{"compound": "SiSSe", "space_group": "I2_12_12_1, #24", "method": "PBEsol+D3", "calculated bandgap [eV]": 2.52}
{"compound": "Si2GeSn", "space_group": "R-3m, #166", "method": "PET-MAD-S 1.6 (machine-learned potential)", "formation energy from the elements [eV per atom]": 0.12}